[the study of a defect (r2SCAN, against HSE06's band edges)] inverse spinel SnZn2O4 (Imma), interstitial sodium (Na(i)): E_form (mid-gap Fermi level, growth conditions favoring the defect) = 0.58 eV, interstitial formation energy at mid-gap (elemental reference) = -0.99 eV